crystal	case	method	remark	result
W (110), bare	reaction HfCp2Me2 → Hf(C5H5)2Me* + Me* (HfCp2Me2 = bis(cyclopentadienyl)dimethylhafnium) at a full inhibitor layer of aniline (bound by aniline → C6H6N* + ½ H2; 2.0 per nm²), less one molecule per cell,, A = 1.48 nm², P = 10 Pa	transition-state theory on rev-vdW-DF2//r2SCAN+rVV10	not checked against measurements; with estimated vibrations	log10(forward TOF / s⁻¹) at 250 °C, without the back reaction 4.1
amorphous HfO2 with 6.7×10¹⁴ OH/cm²	reaction Hf(NMe2)4 → HfC8H24N4(H)* (in which the surface's O-H bond parts, with what it took from the surface in brackets; Hf(NMe2)4 = tetrakis(dimethylamido)hafnium) at a full inhibitor layer of 1,2,4-triazole (bound by triazole + OH* → C2H2N3* + H2O; 4.2 per nm²), less one molecule per cell,, A = 1.19 nm², P = 10 Pa	transition-state theory on rev-vdW-DF2//r2SCAN+rVV10	not checked against measurements; one patch of a glass that a learned potential made; with estimated vibrations	log10(forward TOF / s⁻¹) at 250 °C, without the back reaction 4.1
clean TiN(100) surface	reaction MoO2Cl2 → MoO2Cl* + Cl* at a full inhibitor layer of thiophene (bound by thiophene → C4H3S* + ½ H2; 3.9 per nm²), less one molecule per cell,, A = 1.78 nm², P = 10 Pa	transition-state theory on r2SCAN+rVV10	not checked against measurements; its electronic state is in doubt; the inhibitors move aside, over an unknown barrier; with estimated vibrations	log10(forward TOF / s⁻¹) at 400 °C, without the back reaction 4.2
pristine C54-TiSi2(001)	reaction HfCl4 → HfCl3* + Cl* at a full inhibitor layer of bis(dimethylamino)dimethylsilane (bound by SiMe2(NMe2)2 → SiC4H12N* + C2H6N*; 1.3 per nm²), less one molecule per cell,, A = 1.57 nm², P = 10 Pa	transition-state theory on optB88-vdW//r2SCAN+rVV10	not checked against measurements; its electronic state is in doubt; no saddle was found; the products lie above the transition state; the slab has a lower form; with estimated vibrations	log10(forward TOF / s⁻¹) at 250 °C, without the back reaction 4.1
Cu (111), bare	reaction SiH2I2 → SiH2I* + I* at a full inhibitor layer of butanethiol (bound by BuSH → C4H9S* + ½ H2; 6.1 per nm²), less one molecule per cell,, A = 1.48 nm², P = 10 Pa	transition-state theory on rev-vdW-DF2//r2SCAN+rVV10	not checked against measurements; with estimated vibrations	log10(forward TOF / s⁻¹) at 400 °C, without the back reaction 2.5
bare Co(0001)	reaction [C4H9S]* + MoO2Cl2 → Cl* + [C4H9S]MoO2Cl* at a full inhibitor layer of butanethiol (bound by BuSH → C4H9S* + ½ H2; 6.1 per nm²), less one molecule per cell,, 1.47 nm² cell, gas at 10 Pa	transition-state theory on r2SCAN+rVV10	not checked against measurements; a higher saddle may lie on the way; no saddle was found; the products lie above the transition state; with estimated vibrations	log10(forward TOF / s⁻¹) at 400 °C, without the back reaction 4.2